Computed values

compound & space group & functional & result \\
\hline
Ta₆Sn₂B & P6̄2m & r2SCAN meta-GGA & mass per unit volume 14.04 g/cc; formation energy with respect to competing phases 58 meV/atom; atomisation energy per atom 6.86 eV per atom; DOS at the Fermi level 0.44 per eV per atom \\
RbCaSb & P4/nmm & r2SCAN+rVV10 & mass per unit volume 3.40 g/cc; formation energy with respect to competing phases -98 meV/atom; atomisation energy per atom 2.94 eV per atom \\